DFT results

Crystal  Case  Functional  Remark  Result
SiH2I adsorbed on Si-terminated CoSi2(111) precovered with 3.4 acac per nm²  1.49 nm² cell, acac: acetylacetonate  rev-vdW-DF2  the surface itself rearranges; the layer rearranges into a higher form than its reference, and a lower one may exist; the layer has a lower arrangement that the search missed  shortest bond from adsorbate Si to surface Co 2.26 Å; shortest bond from adsorbate Si to surface Si 2.58 Å; longest Si-H bond length within the adsorbate 1.51 Å; Si-I bond length within the adsorbate 2.65 Å
SiH2CH3* on Co/Si-terminated CoSi(100) with 1.9 EtCp/nm²  surface cell area 1.56 nm²  rev-vdW-DF2  -  shortest bond from adsorbate Si to surface Co 2.29 Å; shortest bond from adsorbate Si to surface Si 2.68 Å; shortest bond from adsorbate H to surface Co 1.58 Å; C-H bond length within the adsorbate 1.10 Å; C-Si bond length within the adsorbate 1.90 Å; longest Si-H bond length within the adsorbate 1.75 Å